DFT results

formula	symmetry	functional	result
Ba₂WMoO₆ (barium tungsten molybdenum oxide)	No. 225	r2SCAN meta-GGA	bulk modulus B 177 GPa
RbCeSe4	P4/nbm	r2SCAN meta-GGA	bulk modulus B 34 GPa
(Se₅S₃)(Br₂)₂	No. 8	r²SCAN+D4	net magnetic moment μ 0.00 Bohr magnetons per atom
RbNa(NO₃)₂	No. 8	r2SCAN meta-GGA	E_f -1.00 eV/atom
Rb₂I₃Br₃	No. 31	r²SCAN+rVV10	average volume per atom 37.8 Å³/atom
Na₂PbBr₄ (sodium lead bromide)	No. 227	r²SCAN+rVV10	net magnetic moment μ 0.00 Bohr magnetons per atom
NaBe₂(BO₃)F₂ (NBBF)	No. 5	r²SCAN+rVV10	net magnetic moment μ 0.00 Bohr magnetons per atom
Ti₂O₃F₂	No. 65	r²SCAN+rVV10	E_f -3.48 eV/atom